Computed values

Crystal	Symmetry	System	Theory	Lattice energy from HSE06 with the Tkatchenko–Scheffler dispersion correction [kJ/mol]
N₃S₃Cl₃	P2₁/m	scheme: MBD, parts: molecules	HSE06+TS (on r²SCAN+D3's structures)	65.2